methylated amorphous SiO2 as a model for SiOCH, with 2.8 Si–CH3 nm⁻² and 1.4 OH nm⁻², reaction O-H* + PH2(tBu) → O-PH(tBu)* + H2 (PH2(tBu) = (tert-butyl)phosphine), 1.45 nm² periodic slab model
functional: r2SCAN+rVV10
remark: one patch of a glass that a learned potential made; the slab may have a lower form
P–O bond length of the newly formed bond in the product: 1.67 Å